Q: What does HSE give for CaAsP$_2$ [P-1, #2]?
A: The calculated band gap is 0.4 eV.

Task: estimate the r²SCAN result for Hf$_3$ZrN [C2/m, #12].
Answer: magnetic moment 0.0 μB per atom

Task: estimate the r2SCAN+U result for grattarolaite (Fe$_3$O$_3$(PO$_4$)) [R3m, #160] (remark: without scattering by spins).
Answer: lattice thermal conductivity along a at 300 K by the Boltzmann equation in r2SCAN+U 4.27 W/(m K), lattice thermal conductivity along b at 300 K by the Boltzmann equation in r2SCAN+U 4.27 W/(m K), lattice thermal conductivity along c at 300 K by the Boltzmann equation in r2SCAN+U 4.63 W/(m K), lattice thermal conductivity in its best direction at 300 K by the Boltzmann equation in r2SCAN+U 4.63 W/(m K) and mean lattice thermal conductivity with one isotope of each element at 300 K by the Boltzmann equation in r2SCAN+U 4.39 W/(m K)

Q: What does HSEsol give for Ca$_5$Te$_4$S [I-4m2, #119] (remark: without LO-TO splitting)?
A: The highest zone-center phonon is 316 cm⁻¹.

Task: estimate the a model fitted to full electron-phonon transport (PBEsol, on bands fitted to HSE06's) result for ZnAlAsS [R3m, #160].
Answer: peak power factor with electrons 6.1 μW/(cm K²)

Task: estimate the r²SCAN result for the (100) surface of SrCaCoN2 [C2/m].
Answer: surface energy 0.7 J/m²

Q: What does an independent-particle absorption spectrum (r2SCAN, shifted to HSE06's gap) give for AlTa$_2$O$_6$ [Cmmm, #65] (gap: HSE06, wavelength: 589, thickness: 500)?
A: The calculated height of the onset of absorption above the band gap is 0.11 eV, the refractive index at 589 nm is 1.95 and the birefringence at 589 nm is 0.404.

Task: estimate the MPB, on r2SCAN with the gap of HSE06 result for Sr5Ta4O15 [P-3m1].
Answer: shortest wavelength at which a waveguide's dispersion is anomalous 601 nm